1. BaSnBi₂(010) slab in Cmcm, 12.3-Å-thick slab: r2SCAN meta-GGA surface energy σ 0.44 J/m^2
2. Ti₃Rh₄Au(10-10) slab in R-3m, 6.3-Å-thick slab: WC (remark: doubtful: it includes the strain energy of another functional's geometry) surface energy σ 2.34 J/m^2
3. IrNi₅(010) slab in Cm, 3.8-Å-thick slab: HSE06 hybrid DFT (remark: doubtful: it includes the strain energy of another functional's geometry) surface energy σ 1.89 J/m^2
4. Mg₃Au₂In(101) slab in P4/mmm, 12.5-Å-thick slab: DFT (PBEsol) surface energy σ 1.00 J/m^2
5. SrMg₄(110) slab in I4/m, 5.1-Å-thick slab: DFT (PBEsol) surface energy σ 0.65 J/m^2
6. BaPdZnSb2 in P4/nmm, (110) surface, 9.5 Å film: DFT (PBEsol) surface energy σ 0.71 J/m^2
7. Sr2RuCuO6 in I4/m, (100) surface, 5.2 Å film: MACE-MPA-0 (machine-learned potential) surface energy σ 0.60 J/m^2
8. Zr₅RuCo₄(110) slab in P4/mmm, 6.7-Å-thick slab: HSE06 hybrid DFT (remark: doubtful: it includes the strain energy of another functional's geometry) surface energy σ 2.15 J/m^2
9. La₆GeSe₅(010) slab in C2/m, 6.4-Å-thick slab: HISS (remark: doubtful: it includes the strain energy of another functional's geometry) surface energy σ 0.84 J/m^2
10. Ta5Ru in C2/m, (100) surface, 14.5 Å film: r2SCAN meta-GGA surface energy σ 3.32 J/m^2
11. Hf₂GaN(11-20) slab in R3m, 7.9-Å-thick slab: PET-MAD-S 1.6 (machine-learned potential) surface energy σ 2.06 J/m^2
12. Ag₅Ga₄(100) slab in I4/mmm, 9.9-Å-thick slab: DFT (PBEsol) surface energy σ 0.88 J/m^2
13. Hf₄C₂AsTe(11-20) slab in P-6m2, 3.4-Å-thick slab: SevenNet-l3i5 (machine-learned potential) surface energy σ 1.19 J/m^2
14. ZrGe₃(001) slab in Cmcm, 7.6-Å-thick slab: PBEsol+D3(BJ) surface energy σ 1.69 J/m^2
15. CaGa₄(010) slab in C2/m, 12.1-Å-thick slab: DFT (PBEsol) surface energy σ 0.99 J/m^2
16. ScTa2Ga4 in I4/mmm, (101) surface, 12.6 Å film: r2SCAN-L (remark: doubtful: it includes the strain energy of another functional's geometry) surface energy σ 1.52 J/m^2
17. L12 YbAl₃(311) slab, 7.6-Å-thick slab: DFT-LDA (remark: doubtful: it includes the strain energy of another functional's geometry) surface energy σ 1.22 J/m^2
18. bcc Ta(311) slab, 3.5-Å-thick slab: vdW-DF2 (remark: doubtful: it includes the strain energy of another functional's geometry) surface energy σ 2.17 J/m^2 [observed: Ta (Im-3m): mean surface energy = 2.5 J/m² (at the melting point)]
19. CuPt-ordered InGaSb2 in R3m, (11-20) surface, 6.7 Å film: DFT (PBEsol) surface energy σ 0.49 J/m^2
20. YTiNbIr₂(100) slab in I-4m2, 6.5-Å-thick slab: DFT-LDA (remark: doubtful: it includes the strain energy of another functional's geometry) surface energy σ 2.17 J/m^2
21. RuRhPtAl₃(010) slab in Amm2, 4.2-Å-thick slab: DFT-LDA (remark: doubtful: it includes the strain energy of another functional's geometry) surface energy σ 2.54 J/m^2
22. Rh2MoO6 in P42/mnm, (001) surface, 18.0 Å film: PET-OMat-S (machine-learned potential) surface energy σ 1.53 J/m^2
23. Ni₂GaP(001) slab in P2₁/c, 7.8-Å-thick slab: HSE06 hybrid DFT (remark: doubtful: it includes the strain energy of another functional's geometry) surface energy σ 1.84 J/m^2
24. CaGeO3 perovskite in Pnma, (001) surface, 10.5 Å film: SCAN+rVV10 (remark: doubtful: it includes the strain energy of another functional's geometry) surface energy σ 1.54 J/m^2